Calculated properties

1. Fe [P6/mmm], (11-20) surface, 9.5 Å film: DFT-PBEsol (remark: doubtful) work function 4.91 eV [experimental value: Fe (phase not stated): work function = 4.5 eV (value at 0 K)]